{"compound": "Mn4Pb3Sc4Si", "space_group": "I4mm", "method": "r2SCAN", "volume per atom [Å^3/atom]": 20.8}